Calculated properties

* monoclinic InGaO3: DFT (PBE) shortest nearest-neighbor distance 1.849 angstrom
* fcc Ni: WC net spin moment 0.62 μB/atom; vs measured: saturation moment per atom 0.604 μB (extrapolated to 0 K)
* Si2CGe in P3m1, trigonal, Bi(Ge) defect, 1 out of 9: DFT (r2SCAN) substitution energy 2.98 eV
* layered alpha-LiAlO2, neutral H(i) defect, 28-atom supercell, elemental reference states: SCAN (remark: doubtful: it includes the strain energy of another functional's geometry) E_form 3.77 eV
* Bi2Sb2SeTe5 in Pm, monoclinic, sheet, 2L: DFT-LDA ionization energy 5.17 eV
* TiCrC2 in R-3m, rhombohedral: DFT-LDA D(E) averaged from about 0.4 eV below to about 0.4 eV above E_F 0.607 states/eV per atom
* rutile GeO2 in P42/mnm, (101) surface, 4.8 Å film: PBEsol+D3(BJ) EA 4.71 eV
* TiVCo2Si2 in P21/m, (010) surface, 7.3 Å film: WC work function 4.36 eV
* HfTiSi2 in R-3m, rhombohedral: DFT (PBEsol) a 3.786 angstrom, cell length c 16.58 angstrom, theoretical density 6.841 g/cm3, average nearest-neighbour interatomic distance 2.557 angstrom, shortest nearest-neighbor distance 2.527 angstrom
* NbW2MoSe8 in Pmm2, orthorhombic, Cl(Se) defect (site 1 of 4), 1 out of 16: GFN1-xTB (tight binding) D(E) averaged from about 0.4 eV below to about 0.4 eV above E_F 0.539 states/eV per atom
* LaScAlGaO6 in R3, rhombohedral: DFT (PBEsol) (remark: doubtful) hole effective mass m_h* harmonically averaged over directions 1.949 mₑ
* Mg3ZnO4 in Pm-3m, cubic, neutral V(Zn) defect, 32-atom supercell, elemental reference states: PET-OMat-S (machine-learned potential) E_form 3.67 eV
* Nb2WCN2 in Amm2, orthorhombic, (010) facet, film thickness 17.7 Å: DFT (PBE) E_surf 2.94 J m⁻²
* MgZnO2 in P3m1, neutral Zn-on-Mg antisite (site 2 of 2), 32-atom cell: DFT (PBEsol) computed largest energy gap near the Fermi level 1.444 eV, computed E_gap (HOMO-LUMO) 1.444 eV; vs measured: Mg0.5Zn0.5O (alloy): band gap 4.5 eV (film)
* W2Se3Te in P3m1, trigonal, neutral Se(W) defect (next to 3 Se and 3 Te), simulation box of 24 atoms: rev-vdW-DF2 avg. 1NN radial relaxation around the defect (+ outward, − inward) 0.195 angstrom, displacement d_max of the most displaced host atom 0.544 angstrom
* GaBAl2As2Sb2 in Cm, monoclinic: DFT (PBEsol) average bond length from Ga to its 4 closest atoms 2.590 angstrom, average bond length from B to its 4 closest atoms 2.244 angstrom
* Nb2CN in P3m1, (11-20) surface, 8.1 Å film: DFT (PBEsol) E_surf 1.73 J m⁻²
* HfC, (001) film, with a thickness of about 12 Å: DFT (r2SCAN) D(E) averaged from about 0.2 eV below to about 0.2 eV above E_F 0.127 states/eV per atom
* TiFe in Pm-3m, Ru substituting for Fe, 1 in 16: SevenNet-0 (machine-learned potential) substitution energy -0.25 eV
* TiAl2 in Cmmm, (100) surface, 11.8 Å film: DFT (PBE) D(E) averaged from about 0.2 eV below to about 0.2 eV above E_F 0.646 states/eV per atom
* Rb2PtI6 in Fm-3m, neutral I-on-Pt antisite, 36-atom cell, from the pure elements: DFT (PBEsol) (remark: doubtful) E_form 1.73 eV
* Mo3CP2 in R32, rhombohedral, (10-10) facet, film thickness 9.4 Å: MACE-MPA-0 (machine-learned potential) E_surf 2.07 J m⁻²
* Bi, (11-20) film, ~9 Å thick, outermost Bi replaced by Sn: DFT (PBE) average nearest-neighbour interatomic distance 3.006 angstrom, thickness d from the bottommost to the topmost atom 6.591 angstrom, nearest-neighbor distance between a substituted site and the rest of the film 3.006 angstrom
* Ti3HfCN3 in R3m, rhombohedral, Bi(Hf) defect, 1 out of 4: DFT (r2SCAN) a 3.106 angstrom, cell length c 30.19 angstrom, mean dopant-site bond length (CN = 6) 2.347 angstrom, change in average atomic volume 2.826 %